Computed values

With PBEsol on r2SCAN geometries, we obtain for one impact of a neutral 50 eV Ar atom on hydroxylated α-Al2O3(0001) with 15.3 bridging OH per nm² (normal-incidence trajectory, lateral offset 1.44 Å from H (0.8 Å above top) and 0.95 Å from O (at top), T = 0 K, evaluated when the force on the projectile is greatest) (remark: not checked against measurements; one trajectory, not a mean) a potential energy referenced to the undisturbed surface and a distant projectile of 11.72 eV.

With r2SCAN ΔSCF, we obtain for a Zn atom (with a share of the trapped electrons; neighbours O at 1.97 and 2.09 Å; nearest metal Ga at 2.42 Å; 1.5 Å from the defect) at an O vacancy with one H 3.4 Å away (charge -1; as H on metal; the missing O was bonded to 1 Ga and 3 Zn; the metals nearest to the vacant site are Zn at 1.5 Å, Ga at 1.6 Å, Zn at 2.8 Å, Zn at 3.3 Å and Zn at 3.4 Å) in a-In–Ga–Zn–O with cation ratio In:Ga:Zn = 1:1:2 (remark: not checked against measurements; a learned potential made the glass; metals trap two of the electrons, and in HSE06 such forms are almost never as stable as charge +1; without the cell's charged background, about 0.2 eV higher per unit of positive charge) a ΔBE(Zn 2p) relative to the Zn mean in the defect-free film of 0.64 eV.

With RPBE//rev-vdW-DF2, we obtain for c-C(CH3)CH2CH2CH2CH2/Rh(100) (remark: the same calculation in rev-vdW-DF2 missed its lab check) an E_form using CH4 gas and H2 gas as references of 6.06 eV.

With LAK on r2SCAN geometries, we obtain for Zn2SnO4 (P4122) with 12.5% of the Sn sites occupied by W (1.5×10²¹ cm⁻³) (periodic dopants in charge state q = 0, undoped lattice parameters from r2SCAN, w/o SOC) (remark: the same calculation in HSE06 missed its lab check; dopant states pin the Fermi level, so the carrier count is an estimate) a Drude effective mass in the c direction of the dopant-free host with the same number of electrons in rigid bands of 0.304 m0 and an in-plane (⊥ c) electron optical mass for the rigid-band host at equal carrier concentration of 0.299 m0.